With r2SCAN, we obtain for AgNbO4Zn (C2) (C2 ordering) a m_e* of 2.05 m_0. Calculations on Ba3Nb2O9Sr (P-3m1) with PBEsol (remark: doubtful: the result may have an error that comes from the set-up or the analysis) yield a m_e* of 0.76 m_0. With PBEsol, we obtain for Mg2N4SbTl (Pmn2_1) a m_e* of 0.11 m_0. With mBEEF, we obtain for C34H20F4O2 (P-1) (pressure: 3 GPa) (remark: doubtful) a m_e* of 1.97 m_0. With r2SCAN, we obtain for Tl6AlGaPtO8 (F-43m) a m_e* of 0.15 m_0. Calculations on CaPbSr (Pnma) (under +3.6% shear between [010] and [001]) with PBEsol (remark: doubtful: the gap is so narrow that the bands may be inverted) yield a m_e* of 0.15 m_0. Calculations on Pb5Se5TeZn (P3) with r2SCAN yield a m_e* of 0.65 m_0. With LDA, we obtain for filled β-cristobalite-type CsN2Ta a m_e* of 0.36 m_0. Calculations on Cd4SSeTe2 (Cm) with r2SCAN yield a m_e* of 0.10 m_0. Calculations on Pb8S5Se3 (C2/m) (ordered, space group C2/m, 46% unlike pairs) with r2SCAN (remark: doubtful) yield a m_e* of 0.16 m_0. Calculations on MgMo2O8Zn (P2) with rSCAN yield a m_e* of 1.45 m_0. Calculations on magnesium germanium nitride (MgGeN2) (R-3m) with HSE06 yield a m_e* of 0.39 m_0.